Calculated properties

Task: estimate the HSE06@PBE result for the BrIn2P(100) surface [#31] (d_slab = 8.3 Å).
Answer: electron affinity 4.22 eV

Task: estimate the DFT (PBEsol) result for the Be2CdHgS4(11-20) surface [#156] (d_slab = 7.5 Å).
Answer: ionisation energy 5.86 eV